DFT results

We ran RPBE ΔSCF on r2SCAN+rVV10 geometries on a C atom (bonded to 2 H, N and C; C-N 1.47 Å, C-C 1.52 Å; one of 3 alike) of intact adsorbed Hf(NEtMe)4 on bare Ru(0001) (coverage 0.63 per nm²) (remark: its lab check passed, but had no case like this) and found that its core-level C 1s binding energy (from the Fermi level, calibrated to one measured line) is 285.36 eV.
When polar o-ZrO2 with 3.12% of the cations replaced by C (stress-free, one quasi-random Zr31CO64 cell, uniform polarization reversal through the tetragonal structure) is calculated with HSE06 on r2SCAN+rVV10 geometries (remark: not checked against measurements), the switching barrier is 84.1 meV per formula unit.
We ran LAK on r2SCAN geometries on an O atom (bonded to 1 In and 2 Ga; 2.91 Å from the defect) at an O vacancy holding two H (charge +2; as one H on metal and a hydroxyl; the missing O was bonded to 2 In and 2 Ga; nearest metals Ga at 1.8 Å, In at 2.0 Å, Ga at 2.4 Å, In at 2.6 Å and In at 3.7 Å) in amorphous InGaZnO4 (cooled at 270 K/ps) (remark: such values missed their lab check; a learned potential made the glass) and found that its quadrupole coupling C_Q of ¹⁷O is 4.73 MHz.
When the recoil ejection of Cl from the surface of initially bare monoclinic HfO2(-111), then modified (O replaced by 2 Cl: 0.8 per nm²) (kick along the outward normal to the Cl atom, which has 2 Cl-Hf bonds to the surface and lies 0.20 Å below the highest atom, 1.31 nm² cell at 0 K, one trajectory after a recoil of 6.731 eV) is calculated with r2SCAN molecular dynamics (remark: the fragment may still share charge with the slab where its flight was stopped), the greatest force pulling the Cl back is 2.16 eV/Å, the rise of the Cl at the greatest force is 0.79 Å, the angle of its flight from the normal (as the Cl comes clear) is 10 degrees, the kinetic energy of its lateral motion (as the Cl comes clear) is 0.06 eV, the kinetic energy of the slab (as the Cl comes clear) is 0.17 eV and the largest displacement in the slab (as the Cl comes clear) is 0.23 Å.
When the P_Si–P_Si complex in β-silicon nitride (in its lowest form at each charge) is calculated with DFT-r2SCAN (remark: the pair may not be bound; not checked against measurements), the lowest principal value of the elastic dipole (positive if it expands the crystal) (charge +2, Fermi level at the valence band top) is -11.6 eV, the middle principal value of the elastic dipole (positive if it expands the crystal) (charge +2, Fermi level at the valence band top) is -8.5 eV and the highest principal value of the elastic dipole (positive if it expands the crystal) (charge +2, Fermi level at the valence band top) is -7.0 eV.
When F on P's site in zinc-blende InP in F-43m is calculated with DFT-HSE06, the lowest stable charge is 0.00 e.
We ran r2SCAN+rVV10//rev-vdW-DF2 on the reaction CoO* → Co* + O* on Co(0001) (remark: this method puts whole depositions too far uphill) and found that its reaction energy (each species adsorbed separately) is -0.01 eV.
We ran DFT-PBEsol on the point defect Mg_i in cubic yttrium(III) oxide (in the lowest form on its migration path) (remark: a rival form or path lies close; not checked against measurements) and found that its relaxation volume (charge +2, Fermi level at the valence band top) is 10.5 Å³ and its relaxation volume (charge +2, Fermi level at the conduction band bottom) is 18.7 Å³.
When the reaction Si-CH3 + CH3OH → Si-OCH3 + CH4 of one molecule with one Si-CH3 bond in low-k organosilicate glass (SiCOH) with a 2:3 CH3:Si ratio (Si27C18O45H54 supercell) (at one 1.85 Å bond picked as typical, with the attacked Si bonded to 3 O and 1 C, and the leaving C to 3 H and 1 Si at angles of 111°, 111° and 111° to the bond) is calculated with r2SCAN on r2SCAN+rVV10 geometries (remark: not checked against measurements; the glass is a bond-switching model), the energy of the molecule beside the bond before it reacts (relative to the free gas and the empty glass) is -0.14 eV.
We ran r2SCAN with semicore states on an O atom (bonded to 3 Zn at 1.86 to 1.96 Å) in amorphous oxide of In and Zn in the atomic ratio 1:3 (defect-free, quenched sample 4) (remark: such values missed their lab check; a learned potential made the glass) and found that its quadrupole coupling C_Q of ¹⁷O is 4.55 MHz.
We ran CCSD(T)//ωB97X-D3(BJ) on the gas-phase DEA reaction NbF3 + e⁻ → NbF2⁻ + F (remark: not checked against measurements; a ground state's spin is unsure) and found that its thermochemical threshold energy at 0 K is 4.55 eV.
When the reaction OctSH → C8H17S* + H* (by S-H scission; OctSH = 1-octanethiol) on a-Al2O3 slab with 7.2 surface OH per nm² (2.22 nm² cell, gas at 10 Pa) is calculated with transition-state theory on r2SCAN+rVV10 (remark: this method missed its lab check on sticking probabilities; one patch of a glass that a learned potential made; the product can fall back, so it assumes a further step that takes 1 s; the slab has a lower form; with estimated vibrations), the log10 of the net rate per site in s⁻¹, ignoring competing reactions (150 °C) is -8.3, the log10 of the net rate per site in s⁻¹, ignoring competing reactions (250 °C) is -9.8, the log10 of the net rate per site in s⁻¹, ignoring competing reactions (350 °C) is -10.9 and the log10 of the net rate per site in s⁻¹, ignoring competing reactions (450 °C) is -11.6.